## individual H2 molecule on an unsupported graphene monolayer containing a single-ring six-vacancy cluster with 6 N_C substitutions on its rim
rev-vdW-DF2 on r2SCAN+rVV10 geometries results
remark: r2SCAN+rVV10 missed its lab check on the few such cases measured; the molecule can also react with the sheet
adsorption energy (in its physisorption well, negative if bound): -0.093 eV